First-principles data

* amorphous SiO2 with 4.1 OH per nm², reaction O-H* + Hf(MeCp)2Me(OMe) → O-Hf(MeCp)2Me* + MeOH (Hf(MeCp)2Me(OMe) = methoxo(methyl)bis(methylcyclopentadienyl)hafnium), 1.45 nm² cell: r²SCAN+rVV10 (remark: one patch of a glass that a learned potential made; the reference surface relaxed to a lower form; the slab has a lower form) length of the new Hf-O bond in the product 2.07 Å
* hydroxylated α-Al2O3(0001), with 5.1 terminal OH and 5.1 bridging OH per nm², reaction O-H* + HfCl4 → O-HfCl3* + HCl (first ligand exchange), cell area 1.37 nm²: r²SCAN+rVV10 length of the newly formed Hf–O bond in the product 2.13 Å
* hydroxylated m-HfO2(001) with 7.6 bridging OH groups per nm², reaction O-H* + O-HfCl3* → (O)2HfCl2* + HCl (later ligand exchange; following O-H* + HfCl4 → O-HfCl3* + HCl; the grafted Hf is bonded to two O and one OH of the surface; one surface proton has also moved), 1.06 nm² supercell: r²SCAN+rVV10 (remark: may be largely strain) Hf-O bond length of the newly formed bond in the product 2.10 Å
* a-TiO2 with a surface OH coverage of 4.1 per nm², reaction HfCl4 → HfCl3* + Cl*, surface cell area 1.46 nm²: r²SCAN+rVV10 (remark: one patch of a glass that a learned potential made; other bonds change too) length of the new Hf-O bond in the product 2.13 Å, length of the new Cl-Ti bond in the product 2.26 Å